Calculated properties

[optB88-vdW] orthorhombic LaCo₂Ni₂Zn intermetallic [Ama2] (remark: doubtful: it includes the strain energy of another functional's geometry): formation energy referenced to the P6̄m2 phases of LaNi₄Zn and LaCo₄Zn = 23.02 meV per atom